ZnY2Cu2 (P4/mbm, No. 127)
functional: r2SCAN+D3(BJ)
volume: 19.5 Å³/atom

PdNi5Te6Se2 (R3m), at 1.5 GPa
functional: PET-OMat-S (machine-learned potential)
volume: 21.1 Å³/atom